Computed values

Q: What does r2SCAN on r2SCAN+rVV10 geometries give for a freestanding (110)-oriented ZrO$_2$ thin film 8 cation layers thick, cut from the ferroelectric orthorhombic Pca2_1 phase (polar direction c, strained +3% along both in-plane directions, no surface passivation) (remark: not checked against measurements)?
A: The surface energy (mean of both faces, relative to the equally strained crystal) is 1.51 J/m2, the energy relative to the bulk monoclinic (P21/c) phase without strain is 574.5 meV per cation, the energy of the equally strained crystal that it was cut from relative to the bulk monoclinic (P21/c) phase without strain is 109.4 meV per cation and the magnitude of the difference between its faces' vacuum levels is 0.00 eV.